Simulation summary

Task: estimate the r2SCAN+rVV10 result for tetragonal AgGe2Te4 (space group P-42m).
Answer: DOS-weighted average of E − EF over occupied Te 5s states -11.72 eV, electron occupation of the 5p subshell per tellurium atom 4.2 and DOS-weighted average of E − EF over occupied Te 5p states -3.21 eV

Task: estimate the r2SCAN+rVV10 result for orthorhombic Bi2GaIn2 (space group Ibam).
Answer: DOS-weighted average of E − EF over occupied Ga 4p states -3.95 eV, electron occupation of the 6s subshell per bismuth atom 1.8, DOS-weighted average of E − EF over occupied Bi 6s states -10.64 eV, electron occupation of the 6p subshell per bismuth atom 3.0 and DOS-weighted average of E − EF over occupied Bi 6p states -2.70 eV